K2ICl (space group P4/mmm) by PET-OMAD-S (machine-learned potential) -> mixing energy relative to KCl and KI in the Fm-3m structure 46.82 meV/atom